Formula & Case & Theory & Remark & Change in adsorption energy from the clean surface (positive if weaker) [eV] \\
\hline
CHOH on Ru(0001) with 1.3 cod nm⁻² preadsorbed & 1.59 nm² cell, cod: 1,5-cyclooctadiene & optB88-vdW//rev-vdW-DF2 & the same calculation in rev-vdW-DF2 missed its lab check on clean surfaces; an adsorbed state may be short-lived; the clean surface's cell may differ in width & 0.22 \\
COOH adsorbed on (CH$_3$)$_3$CN-precovered Mo(110) with 2.9 (CH$_3$)$_3$CN per nm² & simulation cell of 1.75 nm² in the surface plane & RPBE//rev-vdW-DF2 & the same calculation in rev-vdW-DF2 missed its lab check on clean surfaces; the clean surface's cell may differ in width & 0.61 \\